Formula  Space group  Case  Functional  Remark  Result
Cu₂BiO₄  C2/c  silicon incorporated on the bismuth sublattice (Si_Bi), 1-in-4 replacement  PBEsol  doubtful: it relaxed to a cell whose proportions differ from the given one's by over 8%  density of states within about 0.4 eV of the Fermi energy 0.412 states/eV per atom; spin polarisation near the Fermi level 2.37 %; net spin magnetisation per cell 2.837 Bohr magnetons; largest on-site spin moment 0.372 Bohr magnetons
VCr₃  P4/mmm  neutral interstitial oxygen (Oᵢ), 32-atom host supercell  r2SCAN-L  -  density of states within about 0.4 eV of the Fermi energy 0.668 states/eV per atom